Calculated properties

optB88-vdW//rev-vdW-DF2 gives the (011) facet of hafnium monosilicide in #62 (outer planes as cut: Si2/Hf2/Hf2/Si2 at depths of 0.0/0.8/1.6/2.4 Å, axes: 6.9 × 3.8 × 5.2 Å) (remark: not checked against measurements) a surface energy of 2.0 J/m2.
RPBE gives an Ir adatom on Ta(110) (remark: the same calculation in r2SCAN+rVV10 missed its lab check on barriers) a hopping diffusion barrier in the easiest direction of 0.748 eV.